Simulation summary

1. formation of cyclo[CCCH(O)CHCH]* and H* from cyclo[CCH(O)CHCHCH]* on the Ru(10$\bar{1}$5) facet: r2SCAN+rVV10//rev-vdW-DF2 (remark: the same calculation in rev-vdW-DF2 missed its lab check) activation barrier from the adsorbed reactant 0.53 eV
2. COOH(a) → COH(a) + O(a) on the Mo(111) facet: rev-vdW-DF2 (remark: this method missed its lab check) activation barrier from the adsorbed reactant 0.89 eV